Simulation summary

Ba4Bi2O [I4mm] was studied in DFT-HSE06, where its complexity factor of the holes in HSE06 equals 2.0, its hole mass in HSE06, in the lightest direction equals 0.12 mₑ, its hole mass in HSE06, in the heaviest direction equals 2.27 mₑ, its least vertical distance from the holes' band to the next, near its edge, in HSE06 equals 0.41 eV, its assured complexity factor of the holes in HSE06 equals 2.0 and its assured density-of-states mass of the holes in HSE06 equals 0.27 mₑ.
tetragonal Hf5Te4(110)/rhombohedral MgPdF6(11-20) was studied in r²SCAN+rVV10 with HSE06 band edges (remark: this method failed a lab check: a barrier's change between two metals on one substrate), where its electron barrier equals 0.759 eV and its hole barrier equals 3.48 eV.
MgNi4Ga3 [#166] was studied in DFT-PBEsol, where its volume equals 12.2 Å³/atom.
the ZrS2/MoxW1−xS2 (x = 0.5) vdW heterojunction was studied in r²SCAN+rVV10 with HSE06 band edges (remark: this method failed a lab check: barrier for holes), where its hole barrier from the lower sheet into the upper equals 0.870 eV.